Crystal	Case	Functional	Remark	Result
β-Si3N4 (0001) facet functionalized with NH2 at 6.0/nm² and NH at 6.0/nm²	Si atom (in ClHSi; bonded to H and Cl, and to N of the surface) of the adsorbed product of the step N-SiH2Cl* + H → N-SiHCl* + H2 (earlier: SiH2Cl2 binds at N-H and loses Cl as HCl), at a coverage of 0.67/nm²	r2SCAN ΔSCF on r2SCAN+rVV10 geometries	not checked against measurements; the product may have lower forms	Si 2p3/2 core-level shift in the initial-state approximation, referenced to Si with 2 H and 2 Cl bonded neighbours in gaseous SiH2Cl2 -1.71 eV
Ru(0001)-(2×2) with 0.25 ML of O in hcp sites	Si atom (bonded to N and 3 C; one of 2 alike) of intact adsorbed SiMe3(NHSiMe3), at a coverage of 0.99/nm²	r2SCAN ΔSCF on r2SCAN+rVV10 geometries	not checked against measurements	initial-state part of the Si 2p3/2 shift (relative to Si bonded to N and 3 C in gaseous SiMe3(NHSiMe3), after adding the adsorbate-free surface's work function) 1.28 eV
adsorbate-free Mo(110)	Si atom (bonded to N and 3 C) of intact adsorbed SiMe3(NMe2), at a coverage of 0.89/nm²	r2SCAN ΔSCF on r2SCAN+rVV10 geometries	not checked against measurements; at best metastable, as a reacted form is lower	initial-state part of the Si 2p3/2 shift (relative to Si bonded to N and 3 C in gaseous SiMe3(NMe2), after adding the adsorbate-free surface's work function) 2.10 eV
bare Si(100), with buckled dimers (p(2×2))	Si atom (bonded to 3 C and Cl) of intact adsorbed SiMe3Cl, coverage 0.85 per nm²	r2SCAN ΔSCF on r2SCAN+rVV10 geometries	its lab check passed, but had no case like this; at best metastable, as a reacted form is lower	initial-state term of ΔE_B(Si 2p3/2) relative to the substrate line 1.17 eV